First-principles data

1. In-Ga-O in the amorphous phase (In:Ga at. ratio 2:1), O atom (bonded to 3 In and 1 Ga at 1.94 to 2.36 Å), defect-free, melt-quenched sample 4: LAK on r²SCAN geometries (remark: such values missed their lab check; a learned potential made the glass) C_Q (e²qQ/h) of ¹⁷O 3.23 MHz
2. amorphous In-Ga-Zn oxide (In:Ga:Zn = 1:4:1), O atom (bonded to 2 In and 1 Ga; to 2 In and 2 Ga without the defect; 2.90 Å from the defect) at an O vacancy (charge +2; the missing O was bonded to 1 In, 2 Ga and 1 Zn; nearest metals In at 2.4 Å, Ga at 2.5 Å, Zn at 2.7 Å, Ga at 2.8 Å and Zn at 3.2 Å): r2SCAN (remark: such values missed their lab check; a learned potential made the glass; includes a lasting rearrangement of the glass) C_Q (e²qQ/h) of ¹⁷O 4.83 MHz, quadrupole asymmetry parameter η 0.48
3. Ga-Zn-O in the amorphous phase (Ga:Zn at. ratio 1:2), O atom (bonded to 4 Zn; 3.35 Å from the defect) at interstitial H (charge +1; as a hydroxyl; nearest metals Zn at 2.3 Å, Zn at 2.5 Å, Ga at 2.6 Å, Zn at 2.8 Å and Ga at 2.9 Å): LAK on r²SCAN geometries (remark: such values missed their lab check; a learned potential made the glass; includes a lasting rearrangement of the glass) C_Q (e²qQ/h) of ¹⁷O 2.28 MHz
4. amorphous phase of In-Ga-Zn-O with 10:1:1 cation stoichiometry, O atom (bonded to 4 In; 2.81 Å from the defect) at an O vacancy (charge +2; the missing O was bonded to 2 In and 1 Ga; nearest metals Ga at 2.1 Å, In at 2.4 Å, In at 2.4 Å, Zn at 2.9 Å and In at 3.5 Å): r2SCAN (remark: such values missed their lab check; a learned potential made the glass) C_Q (e²qQ/h) of ¹⁷O -1.21 MHz, quadrupole asymmetry parameter η 0.29
5. In-Zn-O in the amorphous phase (In:Zn at. ratio 1:3), O atom (bonded to 3 In; to 4 In without the defect; 2.80 Å from the defect) at an O vacancy holding one H (charge +1; as H on metal; the missing O was bonded to 2 In and 2 Zn; nearest metals Zn at 1.9 Å, Zn at 2.2 Å, In at 2.4 Å, In at 2.4 Å and Zn at 3.1 Å): HSE06 on r²SCAN geometries (remark: such values missed their lab check; a learned potential made the glass) C_Q (e²qQ/h) of ¹⁷O 4.60 MHz
6. amorphous InGaZnO₄ generated with a cooling rate of 3 K/ps, O atom (bonded to 2 In and 1 Ga; 3.64 Å from the defect) at interstitial H (charge -1; as a hydroxyl; nearest metals Ga at 2.4 Å, Ga at 2.4 Å, Zn at 2.6 Å, Ga at 3.2 Å and Ga at 3.3 Å): HSE06 on r²SCAN geometries (remark: such values missed their lab check; a learned potential made the glass; it may ionize in a larger cell; metals trap two of the electrons, and in HSE06 such forms are almost never as stable as charge +1) C_Q (e²qQ/h) of ¹⁷O 3.99 MHz
7. amorphous In-Ga oxide (In:Ga = 1:5), O atom (bonded to 1 In and 2 Ga; 3.72 Å from the defect) at an O vacancy holding two H (charge +2; as one H on metal and a hydroxyl; the missing O was bonded to 1 In and 2 Ga; nearest metals Ga at 1.8 Å, Ga at 1.9 Å, In at 2.5 Å, Ga at 3.2 Å and Ga at 3.6 Å): LAK on r²SCAN geometries (remark: such values missed their lab check; a learned potential made the glass) C_Q (e²qQ/h) of ¹⁷O 5.07 MHz
8. amorphous phase of In-Ga-Zn-O with 2:1:3 cation stoichiometry, O atom (bonded to 2 In, 1 Ga and 1 Zn; to 1 In, 1 Ga and 1 Zn without the defect; 3.36 Å from the defect) at an O vacancy (charge +2; the missing O was bonded to 2 Ga and 2 Zn; nearest metals Ga at 1.9 Å, Zn at 2.4 Å, Ga at 2.4 Å, Zn at 2.5 Å and Zn at 3.6 Å): LAK on r²SCAN geometries (remark: such values missed their lab check; a learned potential made the glass; includes a lasting rearrangement of the glass; the sign means little, as η is near 1) C_Q (e²qQ/h) of ¹⁷O 2.84 MHz
9. amorphous In-Ga oxide (In:Ga = 1:2), O atom (bonded to 2 In and 1 Ga; 2.75 Å from the defect) at an O vacancy holding two H (charge 0; as two H on metals; the missing O was bonded to 2 In and 1 Ga; nearest metals Ga at 1.9 Å, Ga at 2.7 Å, In at 2.9 Å, Ga at 3.2 Å and In at 3.3 Å): r2SCAN (remark: such values missed their lab check; a learned potential made the glass) C_Q (e²qQ/h) of ¹⁷O 5.90 MHz, quadrupole asymmetry parameter η 0.26
10. In-Zn-O in the amorphous phase (In:Zn at. ratio 2:1), O atom (neighbours In at 2.09 Å (which has 5 O), In at 2.16 Å (5 O), In at 2.23 Å (5 O), In at 2.25 Å (6 O); 2.48 Å from the defect) at an O vacancy holding one H (charge +1; as H on metal; the missing O was bonded to 3 In and 1 Zn; nearest metals Zn at 2.0 Å, In at 2.1 Å, In at 2.2 Å, In at 2.8 Å and In at 3.5 Å): LAK on r²SCAN geometries (remark: such values missed their lab check; a learned potential made the glass) C_Q (e²qQ/h) of ¹⁷O -1.75 MHz, quadrupole asymmetry parameter η 0.61
11. amorphous phase of In-Ga-Zn-O with 2:3:1 cation stoichiometry, O atom (neighbours Ga at 1.92 Å (which has 4 O), Ga at 1.95 Å (5 O), In at 2.19 Å (6 O), Zn at 2.39 Å (4 O); 2.42 Å from the defect) at interstitial H (charge -1; as H on metal; nearest metals Zn at 1.7 Å, Ga at 2.0 Å, In at 2.2 Å, In at 2.3 Å and Zn at 2.9 Å): HSE06 on r²SCAN geometries (remark: such values missed their lab check; a learned potential made the glass; usually not the lowest form at this charge) C_Q (e²qQ/h) of ¹⁷O 4.73 MHz, quadrupole asymmetry parameter η 0.61
12. Ga-Zn-O in the amorphous phase (Ga:Zn at. ratio 2:1), O atom (bonded to 2 Ga and 1 Zn; 3.19 Å from the defect) at an O vacancy (charge 0; the missing O was bonded to 2 Ga and 1 Zn; nearest metals Ga at 1.6 Å, Zn at 1.8 Å, Ga at 2.3 Å, Ga at 2.5 Å and Zn at 3.4 Å): HSE06 on r²SCAN geometries (remark: such values missed their lab check; a learned potential made the glass) C_Q (e²qQ/h) of ¹⁷O 4.64 MHz